Formula  Space group  Method  Remark  Energy of mixing from HfTi2Os3Al6 and HfTi2Fe3Al6 in the Imm2 structure [meV/atom]
HfTi2FeOs2Al6  Imm2  HSE06  doubtful: it includes the strain energy of another functional's geometry  -11.62